Relaxed structures from a DFT study of HNMe2 adsorbed on InP(100)-(2×2), ending in P dimers with one H each

They can include metastable forms and reference structures, such as a clean host or a free molecule. Learned potentials proposed many of the starting structures, and made any amorphous part.

A slab (C2H15In32NP40), relaxed in r2SCAN+rVV10 with the first 36 atoms held:
90
Lattice="11.7716 0 0 0 11.7716 0 0 0 35" pbc="T T F"
H 9.888 3.954 5
H 4.827 4.875 5
H 4.002 9.84 5
H 10.713 10.761 5
P 0.841 0.858 5.992
P 7.988 2.084 5.992
P 6.727 6.744 5.992
P 2.102 7.97 5.992
P 9.548 3.659 6.342
P 5.167 5.169 6.342
P 3.662 9.545 6.342
P 11.052 11.055 6.342
In 8.865 0.208 7.516
In 11.735 2.735 7.516
In 6.096 2.969 7.502
In 8.619 5.86 7.502
In 2.979 6.093 7.516
In 5.849 8.621 7.516
In 0.21 8.854 7.502
In 2.733 11.746 7.502
P 4.414 1.472 8.81
P 10.3 7.357 8.81
P 1.472 4.414 8.851
P 7.357 10.3 8.851
P 7.357 4.414 9.139
P 1.472 10.3 9.139
P 10.3 1.472 9.177
P 4.414 7.357 9.177
In 0 0 10.48
In 5.886 0 10.48
In 2.943 2.943 10.48
In 8.829 2.943 10.48
In 0 5.886 10.48
In 5.886 5.886 10.48
In 2.943 8.829 10.48
In 8.829 8.829 10.48
P 1.543 1.413 11.947
P 4.475 4.344 11.937
P 10.232 4.502 11.946
P 10.344 10.237 11.943
P 7.291 1.515 11.967
P 7.417 7.315 11.954
P 1.391 7.417 11.957
P 4.381 10.359 11.96
In -0.001 2.964 13.213
In 2.948 5.879 13.223
In 5.943 8.882 13.298
In 8.788 11.713 13.279
In 2.97 0.001 13.576
In 5.868 2.948 13.585
In 8.843 5.924 13.593
In 11.71 8.815 13.587
P 10.27 1.497 14.579
P 1.518 4.371 14.614
P 4.402 7.383 14.603
P 7.489 10.184 14.774
P 7.338 4.458 15.14
P 1.438 10.307 15.105
P 4.433 1.46 15.153
P 10.283 7.36 15.203
In 11.669 0.264 16.282
In 8.888 2.727 16.313
In 0.266 5.777 16.272
In 5.778 6.174 16.347
In 2.969 8.593 16.308
In 6.167 11.69 16.31
In 2.714 2.982 16.359
In 8.674 8.829 16.731
P 11.092 3.618 17.489
P 3.632 5.173 17.518
P 5.073 9.613 17.5
P 9.529 11.182 17.582
P 0.857 2.045 17.845
P 2.063 6.736 17.841
P 7.932 0.936 17.865
H 9.253 5.897 17.961
P 6.554 8.02 17.96
H 10.92 7.589 18.272
N 9.992 7.74 18.663
H 10.774 3.928 18.83
H 4.692 9.964 18.818
H 3.972 4.879 18.861
C 9.37 6.436 18.904
H 9.958 11.078 18.923
H 8.38 6.594 19.335
H 9.962 5.828 19.596
H 10.813 9.317 19.787
C 10.14 8.474 19.924
H 9.163 8.847 20.237
H 10.543 7.832 20.716

A slab (C2H15In32NP40), relaxed in r2SCAN+rVV10 with the first 36 atoms held:
90
Lattice="11.7716 0 0 0 11.7716 0 0 0 35" pbc="T T F"
H 9.888 3.954 5
H 4.827 4.875 5
H 4.002 9.84 5
H 10.713 10.761 5
P 0.841 0.858 5.992
P 7.988 2.084 5.992
P 6.727 6.744 5.992
P 2.102 7.97 5.992
P 9.548 3.659 6.342
P 5.167 5.169 6.342
P 3.662 9.545 6.342
P 11.052 11.055 6.342
In 8.865 0.208 7.516
In 11.735 2.735 7.516
In 6.096 2.969 7.502
In 8.619 5.86 7.502
In 2.979 6.093 7.516
In 5.849 8.621 7.516
In 0.21 8.854 7.502
In 2.733 11.746 7.502
P 4.414 1.472 8.81
P 10.3 7.357 8.81
P 1.472 4.414 8.851
P 7.357 10.3 8.851
P 7.357 4.414 9.139
P 1.472 10.3 9.139
P 10.3 1.472 9.177
P 4.414 7.357 9.177
In 0 0 10.48
In 5.886 0 10.48
In 2.943 2.943 10.48
In 8.829 2.943 10.48
In 0 5.886 10.48
In 5.886 5.886 10.48
In 2.943 8.829 10.48
In 8.829 8.829 10.48
P 1.548 1.416 11.947
P 4.462 4.354 11.943
P 10.23 4.499 11.946
P 10.356 10.222 11.938
P 7.282 1.534 11.957
P 7.417 7.314 11.955
P 1.412 7.407 11.967
P 4.372 10.349 11.96
In 0.011 2.974 13.212
In 8.807 11.736 13.223
In 2.975 5.897 13.279
In 5.861 8.8 13.298
In 2.976 0.006 13.578
In 5.868 2.971 13.587
In 8.825 5.905 13.593
In 11.735 8.812 13.586
P 10.348 1.422 14.561
P 1.448 4.444 14.63
P 4.532 7.225 14.73
P 7.333 10.312 14.653
P 1.485 10.28 15.103
P 4.409 1.506 15.156
P 7.358 4.431 15.153
P 10.256 7.377 15.19
In 8.948 2.678 16.227
In 11.73 0.225 16.317
In 2.679 3.043 16.327
In 3.029 8.549 16.274
In 6.125 11.749 16.349
In 0.217 5.83 16.353
In 8.539 8.933 16.39
In 5.883 6.035 16.693
P 11.088 3.61 17.488
P 5.093 9.63 17.503
P 9.553 11.095 17.518
P 3.541 5.199 17.591
P 8.003 0.904 17.838
P 0.877 2.061 17.845
P 2.025 6.806 17.865
H 8.8 5.521 17.972
P 6.674 8.138 17.967
H 7.175 3.783 18.17
N 6.978 4.679 18.611
H 10.738 3.887 18.828
H 4.707 9.978 18.82
H 3.682 4.811 18.941
C 8.253 5.34 18.901
H 9.883 10.792 18.861
H 8.05 6.302 19.374
H 8.875 4.741 19.574
H 5.415 3.739 19.654
C 6.242 4.418 19.851
H 5.845 5.359 20.237
H 6.888 3.968 20.613

A slab (C2H15In32NP40), relaxed in r2SCAN+rVV10 with the first 36 atoms held:
90
Lattice="11.7716 0 0 0 11.7716 0 0 0 35" pbc="T T F"
H 9.888 3.954 5
H 4.827 4.875 5
H 4.002 9.84 5
H 10.713 10.761 5
P 0.841 0.858 5.992
P 7.988 2.084 5.992
P 6.727 6.744 5.992
P 2.102 7.97 5.992
P 9.548 3.659 6.342
P 5.167 5.169 6.342
P 3.662 9.545 6.342
P 11.052 11.055 6.342
In 8.865 0.208 7.516
In 11.735 2.735 7.516
In 6.096 2.969 7.502
In 8.619 5.86 7.502
In 2.979 6.093 7.516
In 5.849 8.621 7.516
In 0.21 8.854 7.502
In 2.733 11.746 7.502
P 4.414 1.472 8.81
P 10.3 7.357 8.81
P 1.472 4.414 8.851
P 7.357 10.3 8.851
P 7.357 4.414 9.139
P 1.472 10.3 9.139
P 10.3 1.472 9.177
P 4.414 7.357 9.177
In 0 0 10.48
In 5.886 0 10.48
In 2.943 2.943 10.48
In 8.829 2.943 10.48
In 0 5.886 10.48
In 5.886 5.886 10.48
In 2.943 8.829 10.48
In 8.829 8.829 10.48
P 1.55 1.418 11.948
P 4.465 4.35 11.947
P 10.23 4.495 11.947
P 10.353 10.226 11.936
P 7.279 1.538 11.96
P 7.417 7.309 11.956
P 1.412 7.406 11.964
P 4.371 10.355 11.956
In 0.012 2.974 13.216
In 8.81 11.743 13.224
In 2.968 5.891 13.274
In 5.864 8.807 13.286
In 2.991 0.021 13.579
In 5.867 2.97 13.602
In 8.812 5.883 13.595
In 11.735 8.814 13.577
P 10.347 1.429 14.567
P 1.45 4.44 14.638
P 7.332 10.314 14.646
P 4.512 7.247 14.711
P 1.492 10.29 15.082
P 4.416 1.511 15.184
P 7.356 4.414 15.187
P 10.253 7.364 15.161
In 11.751 0.228 16.302
In 8.946 2.65 16.265
In 0.196 5.83 16.343
In 3.021 8.571 16.268
In 2.676 3.055 16.354
In 8.545 8.909 16.357
In 6.151 11.749 16.363
In 5.854 6.06 16.651
P 11.081 3.617 17.502
P 5.096 9.638 17.498
P 9.616 11.018 17.477
P 3.497 5.255 17.594
P 8.082 0.816 17.855
P 0.867 2.062 17.859
P 1.978 6.849 17.851
P 6.677 8.142 17.941
H 6.527 2.974 17.991
H 8.587 4.755 18.174
H 10.723 3.904 18.84
N 6.592 4.909 18.786
H 4.716 9.979 18.819
H 9.957 10.694 18.813
C 6.218 3.499 18.896
H 5.137 3.403 18.988
H 3.671 4.904 18.955
C 8.017 5.134 19.024
H 8.205 6.204 19.116
H 6.059 5.462 19.451
H 6.692 3.007 19.751
H 8.371 4.625 19.928
